formula, space group, system, functional, remark, result
low-cristobalite SiO2 (101) facet terminated by single silanols at 4.9/nm², -, "C atom (in C7H13HfN2; bonded to 3 H and N; one of 2 alike) of the adsorbed product of the step O-Hf(C5H5)(NMe2)2* + NH3 → O-Hf(C5H5)(NH2)(NMe2)* + HNMe2 (earlier: HfCp(NMe2)3 binds at O-H and loses NMe2 as HNMe2), coverage 0.61 per nm²", r²SCAN ΔSCF on r²SCAN+rVV10 geometries, not checked against measurements; the product may have lower forms, ΔBE(C 1s) vs. C bonded to 3 H and 1 N in HfCp(NMe2)3(g) 0.44 eV; ΔBE_initial(C 1s) vs. C bonded to 3 H and N in HfCp(NMe2)3(g) 0.85 eV; C 1s binding energy shift due to final-state effects (reference: C attached to 3 H and one N in an isolated CpHf(NMe2)3 molecule) -0.41 eV
"surface reaction CoH(PF3)_ads → Co(PF3)_ads + H_ads on CoAl(110), Al/Co termination", -, -, harmonic transition-state theory on r²SCAN+rVV10//rev-vdW-DF2, "the same calculation in rev-vdW-DF2 missed its lab check on barriers; the energy of spin polarization is rev-vdW-DF2's; the program warned about an electronic state; may be too high, as its change with spin is borrowed; the slab's lower magnetic state isn't used", log10 of the backward rate constant in site⁻¹ s⁻¹ at 300 °C and unit coverages 10.5
"o-Hf0.25Zr0.75O2 (Pca2₁, polar)", -, "stress-free, one quasi-random Zr24Hf8O64 cell, single domain, axis 1 the long one and 3 along the polarization as counted from fluorite", PBEsol, not checked against measurements, "d33 piezoelectric coefficient -2.4 pm/V; d31 piezoelectric coefficient -2.3 pm/V; d32 piezoelectric coefficient -2.7 pm/V; d15 piezoelectric coefficient -2.9 pm/V; d24 piezoelectric coefficient 9.0 pm/V; d33,f with in-plane substrate clamping, along c -4.05 pm/V"
"hydrogenated amorphous silicon, with 10% H (modelled as H12Si108)", -, "reaction Si-Si + HF → Si-F + H-Si of one molecule with one Si-Si bond, at one 2.37 Å bond picked as typical, with the attacked Si bonded to 4 Si, and the leaving Si to 4 Si at angles of 90°, 96° and 116° to the bond", rev-vdW-DF2 on r²SCAN+rVV10 geometries, the same calculation in r2SCAN+rVV10 missed its lab check on reaction energies; a learned potential made the glass; some cells of the glass have a lower form, "ΔrE relative to the infinitely separated molecule and glass, negative if exoergic -0.39 eV"
monoclinic hafnium oxide, P21/c, "nitrogen replacing oxygen complexed with tantalum replacing hafnium (N_{O}–Ta_{Hf}), charge 0, at a 4-fold site of O, C1 symmetry, atom: the defect's N, with 1 Ta, 3 Hf and 4 O as neighbours", r2SCAN, -, single-atom spring constant k_max along the stiffest direction with all other atoms clamped 26.4 eV/Å²; self-force constant along the middle principal axis with the rest of the lattice frozen 16.0 eV/Å²; self-force constant along the softest principal axis with the rest of the lattice frozen 13.3 eV/Å²
gas-phase reaction Si(NCO)(OMe)3 → Si(OMe)3 + NCO, -, -, ωB97M(2)//PBE0-D3(BJ), not checked against measurements, bond dissociation enthalpy (BDE) at 298 K 540.4 kJ mol⁻¹
Al0.25Ga0.75N(0001) with an overlayer of Al2O3, -, "N atom (bonded to 1 H at 1.02 Å, 1 Al at 1.91 Å and 2 Ga at 1.96 to 1.97 Å; 1.1 Å into the Al0.25Ga0.75N from the interface at the N face (000-1) of Al0.25Ga0.75N) in a stack", r²SCAN ΔSCF on HSE06 geometries, atoms' shifts narrowly missed their lab check; one small model of the interface; the glass has partly ordered, EB − ⟨EB⟩ for N 1s (average taken inside the Al0.25Ga0.75N) 0.89 eV
InGaZnO4 (amorphous), -, "O atom (bonded to 1 In, 1 Ga and 2 Zn; 3.22 Å from the defect) at an O vacancy (charge 0; the missing O was bonded to 2 In and 2 Ga; nearest metals In at 1.6 Å, Ga at 2.0 Å, Ga at 2.4 Å, In at 2.6 Å and Zn at 2.9 Å)", LAK on r²SCAN geometries, such values missed their lab check; a learned potential made the glass, ¹⁷O NMR quadrupolar coupling parameter C_Q 2.25 MHz
gold, Fm-3m, carbon interstitial defect (C_{i}), RPBE + defect scattering theory, -, residual resistivity per atomic percent in the dilute limit 8.75 μΩ cm per at.%
Cu(111) (clean surface), -, "reaction [C4H9S]* + Si2Cl6 → Cl* + [C4H9S]Si(SiCl3)Cl2 at a full inhibitor layer of butanethiol (bound by BuSH → C4H9S* + ½ H2; 6.1 per nm²), less one molecule per cell,, 1.48 nm² cell, gas at 10 Pa", transition-state theory on optB88-vdW//r²SCAN+rVV10, not checked against measurements; with estimated vibrations, Arrhenius activation energy of the reaction from the adsorbed state at 400 °C 2.14 eV; log10 of the rate constant from the adsorbed state in s⁻¹ at 400 °C -3.0; log10 of the back-reaction rate constant in s⁻¹ at 400 °C 0.8; log10 of the reactive uptake coefficient at 400 °C -14.9
tantalum, Im-3m, Si_{i} diffusion, r2SCAN, -, "net atomic charge of Si from Bader analysis, lowest-energy state -1.25 e; Si magnetic moment in the lowest-energy configuration 0.0 μB; relaxation volume in the lowest-energy state 21.5 Å^3; closest Si-Ta contact in the lowest-energy structure 2.31 angstrom"
β-silicon nitride, -, "hafnium replacing silicon complexed with a silicon-on-nitrogen antisite defect (Hf_{Si}–Si_{N}), charge +4, Cs symmetry, local vibrational mode: the highest of 4 found about its light atoms, mainly a stretch of N-Si", PBEsol at r²SCAN's lattice, further local modes may be missing; may lie within the host's longitudinal optical band, harmonic frequency 1134 1/cm
"amorphous multicomponent oxide with In, Ga and Zn cations in a mole ratio of 1:1:4", -, "O atom (of a hydroxyl; neighbours Zn at 1.99 Å (which has 4 O), Zn at 2.03 Å (5 O); H at 0.969 Å; 0.97 Å from the defect) at interstitial H (charge -1; as a hydroxyl; nearest metals Zn at 2.4 Å, Zn at 2.4 Å, Ga at 3.1 Å, In at 3.4 Å and Ga at 3.4 Å)", LAK ΔSCF on r²SCAN geometries, "a learned potential made the glass; metals trap two of the electrons, and in HSE06 such forms are almost never as stable as charge +1; without the cell's charged background, about 0.2 eV higher per unit of positive charge", O 1s XPS binding energy shift vs. the mean over O atoms in the defect-free film 0.70 eV
W(110) (clean surface), -, "reaction MoCl5 → MoCl4* + Cl* at a full inhibitor layer of 1,3-dimethylimidazol-2-ylidene (bound by IMe → C5H7N2* + ½ H2; 3.4 per nm²), less one molecule per cell,, 1.48 nm² cell, gas at 10 Pa", transition-state theory on optB88-vdW//r²SCAN+rVV10, not checked against measurements; an unconfirmed saddle; with estimated vibrations, log10 of the back-reaction rate constant in s⁻¹ at 400 °C 11.4; log10 of the reactive uptake coefficient at 400 °C 0.0
Nb adatom on a free-standing 1H-WSe2 monolayer containing a single top-layer Se vacancy, -, "where it lands from above, in a periodic sheet of 80 atoms", r²SCAN+rVV10, -, "absolute HOMO level on the vacuum scale, atom side -4.31 eV; lowest unoccupied level relative to vacuum on the atom side -3.59 eV"
Ru(0001) (clean surface), -, "reaction HfCl4 → HfCl3* + Cl* at a full inhibitor layer of bis(dimethylamino)dimethylsilane (bound by SiMe2(NMe2)2 → SiC6H17N2* + ½ H2; 1.9 per nm²), 1.57 nm² cell", r²SCAN+rVV10, "not checked against measurements; an unconfirmed saddle; the inhibitors move aside, over an unknown barrier", "TS energy relative to separated reactants -0.73 eV; activation energy from the adsorbed state 0.13 eV; transition-state destabilization by the inhibitor (positive if raised), inhibited minus uninhibited surface at their respective best sites 2.09 eV"
Al3Y, P63/mmc, "jump of one host Y atom into a neighboring Y vacancy, 4.29 Å jump with fractional vector 0.33, 0.67, 0.5", RPBE, not checked against measurements; may depend on the cell's size, energy barrier Eb 4.15 eV
bare C54-TiSi2(001), -, "F atom (bonded to Ti of the surface; one of 2 alike) of reacted XeF2 (split into Xe (on Ti) and 2 × F (on Ti)), coverage 0.64 per nm²", r²SCAN ΔSCF on r²SCAN+rVV10 geometries, "its lab check passed, but had no case like this; the thin slab distorts; the surface is metastable, as it has a lower form; other products may be lower", F 1s core-level binding energy relative to EF (calibrated against one experimental peak) 683.76 eV
the gas-phase reaction [ZnH(SMe)]2 → 2 ZnH(SMe), -, -, ωB97M-V//PBE0-D3(BJ), not checked against measurements, enthalpy of dissociation at 298 K 111.0 kJ mol⁻¹; G(products) − G(reactants) at 298 K and 1 bar 60 kJ mol⁻¹; G(products) − G(reactants) at 500 K and 1 bar 22 kJ mol⁻¹; G(products) − G(reactants) at 700 K and 1 bar -14 kJ mol⁻¹
NH3-facilitated water attack on cluster-modeled SiO2 (Si(OH)F2-OSiH3) with Si-O bond rupture in an aqueous medium, -, "3 further explicit waters, etchant at 1 mol/L, associative path", ωB97M-V/C-PCM//B3LYP-D4, this method missed its lab check; the change with temperature is unreliable, per-bond log10 TST rate (rate in s⁻¹) for 1 M etchant at T = 80 °C 4.1
gas-phase dissociative ionization e⁻ + PdCp(OH) → PdCp + OH⁺ + 2 e⁻, -, -, r²SCAN-D4//ωB97X-D3(BJ), not checked against measurements; a ground state's spin is unsure; a structure keeps a stray imaginary mode, thermodynamic energy threshold E_thr at 0 K 16.06 eV
a-In-Ga-O (In:Ga = 2:1) containing an H_i defect, -, "180-atom sample no. 4, Fermi level at the conduction band minimum, against ½H2", r2SCAN, a learned potential made the glass; not checked against measurements, "ΔEf of the most stable configuration among the sites, q = +1 -1.35 eV; energy of formation at the most favourable site (charge -1, only the hydride included at -1) 0.80 eV"
bilayer of WSSe (Se-W-S from the bottom) on MoSe2 sliding from AbA BaB to AbA CbC stacking, -, "sites lettered from the bottom, anions in capitals, strained to a common lattice", rev-vdW-DF2, not checked against measurements; sensitive to the choice of valence shells, interlayer Eb (AbA BaB) 23.02 meV Å⁻²; energy barrier for sliding out of AbA BaB stacking 30.30 meV per unit cell; E_barrier/area for interlayer sliding from AbA BaB 3.289 meV Å⁻²; energy barrier for sliding out of the AbA CbC configuration 2.77 meV per unit cell; interlayer τ_max (sliding from AbA BaB) 665 MPa
LiNbO3, R3c, "LiNbO3-type structure, in shear on (11-20) along [1-100], other stresses relaxed", RPBE, "past the peak, where the crystal may have given way", τ_true(γ = 14.9%) 4.02 GPa